HSE06 run on orthorhombic Ag₂SiSe₂Te [Cmc2₁] finished: calculated minimum vertical band gap = 1.633 eV